Compound	Symmetry	System	Theory	Density of states within about 0.4 eV of the Fermi level [states/eV per atom]
TaNi9Sb2	P4/mmm	Ti_Ta center, 1 in 4	r2SCAN+SOC	0.627